gaseous Ru(CO)3(thf), name: tricarbonyl(tetrahydrofuran)ruthenium
functional: ωB97X-D3(BJ)
largest C–Ru–O bond angle: 171 °

breaking of the Si-O bond in a cluster model of SiO₂, SiF₃-OSiH₃, on reaction with HF₂⁻ in the aqueous phase, 3 added explicit waters, c(etchant) = 1 mol/L, along the associative path
functional: ωB97M-V/C-PCM//B3LYP-D4
remark: this method missed its lab check; the change with temperature is unreliable; rough, as its top isn't a saddle
log10 of the Eyring rate constant per bond (s⁻¹) at 80 °C and 1 M etchant: 7.4

an isolated pair of neutral Zn and Ru atoms, lowest electronic state found, relative to the separate atoms
functional: scalar-relativistic MP2
remark: not checked against measurements
pair interaction energy at an interatomic distance of 0.7 Å: 590.0 eV
pair interaction energy at an interatomic distance of 0.8 Å: 346.9 eV
pair interaction energy at an interatomic distance of 0.9 Å: 213.0 eV
pair interaction energy at an interatomic distance of 1 Å: 133.1 eV
pair interaction energy at an interatomic distance of 1.1 Å: 83.52 eV
pair interaction energy at an interatomic distance of 1.2 Å: 52.70 eV

amorphous In-Ga-Zn-O (In:Ga:Zn = 10:1:1), Ga atom (with a share of the trapped electrons; neighbours O at 1.84, 1.88 and 1.91 Å; nearest metal In at 2.86 Å; 1.61 Å from the defect) at an O vacancy holding one H (charge -1; as H on metal; the missing O was bonded to 3 In; nearest metals Ga at 1.6 Å, In at 2.1 Å, In at 2.1 Å, In at 2.2 Å and In at 3.9 Å)
functional: r2SCAN meta-GGA
remark: such values missed their lab check; a learned potential made the glass; it may ionize in a larger cell; metals trap two of the electrons, and in HSE06 such forms are almost never as stable as charge +1; the sign means little, as η is near 1
C_Q(⁷¹Ga): -12.9 MHz
quadrupolar asymmetry: 0.85

hexagonal Ti₂AlN (P6₃/mmc), vacancy-mediated migration of Co, on the Al sublattice, in a pair with one Al vacancy
functional: r2SCAN meta-GGA
remark: not checked against measurements; activation energies built on it missed their lab check
migration barrier within the (001) plane: 0.86 eV
maximum saddle-point energy of the dopant-moving jumps, with the lowest dopant–vacancy pair as zero: 0.86 eV

interstitial O₂ in a-InGaZnO with In:Ga:Zn = 1:1:2, at the edge of a void, where it stays an S = 1 O₂ molecule at net charge 0, neither O attached to a metal atom
functional: HSE06 hybrid DFT
remark: a learned potential made the glass; not checked against measurements, and a related check on crystals missed; one site in one model
(0/-1) defect level below the bottom of the conduction band: 0.65 eV

reaction H2* → 2 H* on Ru/Si-terminated CsCl-type RuSi(110)
functional: harmonic transition-state theory on rev-vdW-DF2
remark: this method missed its lab check on barriers
log10 of the forward rate coefficient in s⁻¹ at 200 °C: 12.7
log10 of the forward rate coefficient in s⁻¹ at 300 °C: 12.8
log10 of the forward rate coefficient in s⁻¹ at 400 °C: 12.8
log10 of the reverse rate constant in s⁻¹ at 300 °C, per site at unit coverages: 11.2
log10 of the reactive sticking coefficient at 300 °C: -0.1

α-quartz SiO₂ (P3₂21), N-Ga pair (N_O–Ga_Si), charge -1, spin 1/2, about C1 symmetry, nucleus: O with 1 Si at 1.57 Å and 1 Ga at 1.81 Å, 2.96 Å from the atom with the most spin
functional: DD-PBE0 on HSE06 geometries
isotropic part of the ¹⁷O hyperfine tensor: -6.66 MHz
anisotropic part b of the ¹⁷O hyperfine interaction (A∥ = a_iso + 2b): -1.93 MHz
¹⁷O CQ: -4.61 MHz
integrated spin magnetization in the atom's Voronoi volume: 0.010 electrons

F⁻ production by DEA to gas-phase BFCl with BCl as the neutral fragment
functional: r2SCAN-D4//ωB97X-D3(BJ)
remark: not checked against measurements
thermodynamic threshold (T = 0 K): 2.49 eV

a-Al₂O₃ with an OH site density of 7.2 sites/nm², reaction OH* + Hthd → thd* + H2O (Hthd = 2,2,6,6-tetramethyl-3,5-heptanedione (enol)), in-plane cell area 2.22 nm², pressure of the gas 10 Pa
functional: transition-state theory on r2SCAN+rVV10
remark: this method missed its lab check on sticking probabilities; one patch of a glass that a learned potential made; the slab has a lower form
Arrhenius activation energy at 250 °C, relative to the adsorbed state: 0.52 eV
log10 A (s⁻¹), reaction from the adsorbed state, 250 °C: 12.1
log10(k/s⁻¹) from the adsorbed state at 250 °C: 7.0
log10(k_rev/s⁻¹) at 250 °C: 9.1
log10 of the reaction probability at 250 °C: 0.0

α-AlF₃(11-20), reaction Al* + 3 F* + Ga(NMe2)3(g) → Al vacancy + AlF2(NMe2)(g) + GaF(NMe2)2(g) at a top Al atom (originally bonded to 5 F), lateral cell area of 1.39 nm²
functional: ωB97M-V//r2SCAN+rVV10
remark: r2SCAN+rVV10 missed its lab check on which materials etch
overall energy of reaction per atom etched: 4.22 eV

gaseous ZrH2, name: zirconium dihydride
functional: ωB97X-D3(BJ)
Zr–H distance (center to ligand): 1.871 Å
H–Zr–H angle: 121 °

Si0.5Ge0.5(100)-(2×1), with one H on each dimer atom, C atom (in C2H5; bonded to 3 H and C) of reacted AlEt3 (split into C4H10Al (on Ge) and C2H5 (on Si)), coverage 0.82 per nm²
functional: HSE06 ΔSCF on r2SCAN+rVV10 geometries
remark: its lab check passed, but had no case like this; one random arrangement of the alloy; other products may be lower
C 1s core-electron binding energy (CEBE) from the adsorbate-free substrate's vacuum level on a scale anchored to one measured line: 289.97 eV

GaN, vacancy-In pair (V_N–In_Ga), total spin moment of 0 μB in the +3 charge state and 1 μB in the +2 charge state
functional: HSE06 hybrid DFT
remark: such values missed their lab check
full width at half maximum of the emission band at 0 K for electron capture at charge +3: 0.39 eV

bare TiN(100), N atom (in C9H24HfN3; bonded to 2 C and Hf, and to Ti of the surface; one of 2 alike) of the adsorbed product of the step Hf(NEtMe)4 → Hf(NEtMe)3* + NEtMe*, coverage 0.86 per nm²
functional: r2SCAN ΔSCF on r2SCAN+rVV10 geometries
remark: its lab check passed, but had no case like this; the product may have lower forms
initial-state component of the N 1s binding energy shift with respect to the substrate line: 1.01 eV

trigonal Pd₂Al₃ (P-3m1), Pd antisite on the Al site (Pd_Al), Al 2d site
functional: RPBE + dilute-defect thermodynamics
remark: not checked against measurements
effective defect formation energy in the stoichiometric compound at low temperature: 2.05 eV

otherwise H-covered Ge(001) with a (2×1) reconstruction, reaction Si2H6(g) → Si2H5* + H* (dissociative adsorption) at the two atoms of one dimer (bare Ge and bare Ge), 2.56 nm² slab cell
functional: r2SCAN+rVV10
TS distance between the Si and Ge atoms that become bonded: 2.83 Å
TS distance between the H and Ge atoms that become bonded: 1.68 Å
R(Si-H) in the transition-state geometry, bond broken: 1.74 Å
lower bound on ν_imag at the transition state: 196 cm⁻¹

monoclinic HfO₂, interstitial Ag atom (Agᵢ), total spin moment of 0 μB in the +3 charge state and 1 μB in the +2 charge state
functional: r2SCAN meta-GGA
remark: such barriers missed their lab check, and real ones can be far lower
classical e⁻ capture barrier (CCD curve crossing, q_initial = +3): 1.91 eV

reactant complex of the gas-phase reaction Hf(CH3O)3Cp + SiF(OH)(OSiH3)2 → Hf(OSiF(OSiH3)2)(CH3O)2Cp + CH3OH, singlet; second reactant: a molecular model of a silanol beside a fluoride; surface modeled: silica
functional: ωB97X-D3(BJ)
Hf–O distance (bond broken in the reaction): 2.02 Å
bond order (Mayer) of the Hf–O bond broken on going from reactants to products: 0.83
H–O distance (bond broken in the reaction): 0.98 Å
bond order (Mayer) of the H–O bond broken on going from reactants to products: 0.83
Hf–O distance (bond formed in the reaction): 2.37 Å
Hf–O Mayer BO (bond made in the reaction): 0.35

2H-WS2 (P63/mmc) with V on 2% of the W sites (3.7×10²⁰ cm⁻³), bulk layered crystal, periodic array of neutral dopants, at the undoped r2SCAN+rVV10 lattice, no spin-orbit coupling
functional: TASK on r2SCAN+rVV10 geometries
remark: not checked against measurements
free holes per dopant: 1

β-Si₃N₄(0001) surface terminated with 6.0 NH₂ and 6.0 NH per nm², band of the rock of CH3 bonded to Si (the highest in wavenumber of 3 such; 2 modes per cell) at the reacting site after the step N-H* + SiMe2(NMe2)2 → N-SiMe2(NMe2)* + HNMe2, lateral cell size 1.5 nm²
functional: rev-vdW-DF2
remark: such values missed their lab check in r2SCAN+rVV10; the product may have lower forms
harmonic vibrational frequency (intensity-weighted average): 827 cm⁻¹

HCl adsorbed on amorphous InGaZnO4 with 6.9 OH per nm², coverage 0.86 per nm², intact
functional: r2SCAN+rVV10
remark: not checked against measurements; one small patch, and a learned potential made the glass; the surface is metastable, as it has a lower form; at best metastable, as a reacted form is lower in r2SCAN+rVV10
adsorption energy (negative if bound): -0.28 eV

sinoite (Si₂N₂O), Ge replacing Si (Ge_Si), ground-state configuration in each charge state
functional: HSE06 hybrid DFT
remark: not checked against measurements
lowest eigenvalue of the elastic dipole tensor in charge state 0 (positive for lattice expansion): 3.0 eV
P2 (q = 0), elastic dipole tensor eigenvalue with P1 ≤ P2 ≤ P3 (positive for expansion): 4.2 eV
P1 in the 0 charge state (elastic dipole principal values ordered P1 ≥ P2 ≥ P3, positive for dilatation of the crystal): 4.6 eV

Ga interstitial in a-Si₃N₄, net charge +1, mean of per-cell minimum-energy sites
functional: r2SCAN meta-GGA
remark: a learned potential made the glass; the guest binds to a flaw of the glass in some cells
Bader charge on the Ga atom: 1.05 e
total spin magnetic moment: 0 Bohr magnetons